Simulation summary

r2SCAN+rVV10 run on triclinic C16H26Cu2N4O12 (P-1), (10-1) surface plane, terminated by H (out of CH3O2), with H (out of H2O), CH (out of CH2O), H, C, H, 2 H, H, O, HO (out of CH2O), C, HO (out of H2O), C3N, CH2O2 (out of CH3O2) and O beneath finished: surface energy σ = 0.18 J/m²